First-principles data

Within EAM (force field), Al₈NiZr₂ (P4/mmm) (remark: without LO-TO splitting) is found to have a highest phonon wavenumber at q = 0 (without LO–TO splitting) of 283 cm⁻¹.

Within GGA-PBEsol, iron disilicide (Fm3̄m) (remark: without LO-TO splitting) is found to have a highest phonon wavenumber at q = 0 (without LO–TO splitting) of 329 cm⁻¹.

Within PET-OMat-S (machine-learned potential), Ag₄Pd₄Pt (I4/mmm) (+1% uniaxial strain along [001]) (remark: without LO-TO splitting) is found to have a highest phonon wavenumber at q = 0 (without LO–TO splitting) of 168 cm⁻¹.

Within GGA-PBEsol, As₄Ga₃In₂N (R3m) (+1% biaxial strain in the (0001) plane) (remark: without LO-TO splitting) is found to have a highest phonon wavenumber at q = 0 (without LO–TO splitting) of 564 cm⁻¹.

Within r²SCAN, AlCr₂Mn₃ (P4/mmm) (remark: without LO-TO splitting) is found to have a highest phonon wavenumber at q = 0 (without LO–TO splitting) of 391 cm⁻¹.

Within PET-OMAD-S (machine-learned potential), Au₃Te₄V (P4̄3m) (remark: without LO-TO splitting) is found to have a highest phonon wavenumber at q = 0 (without LO–TO splitting) of 244 cm⁻¹.

ordered Ga₀.₇₅Al₀.₂₅P₀.₇₅Sb₀.₂₅ (Cm) was studied in GGA-PBEsol (remark: without LO-TO splitting), where its highest phonon wavenumber at q = 0 (without LO–TO splitting) equals 412 cm⁻¹.

Within r²SCAN, quaternary Heusler CoCrFeGe (remark: without LO-TO splitting) is found to have a highest phonon wavenumber at q = 0 (without LO–TO splitting) of 273 cm⁻¹.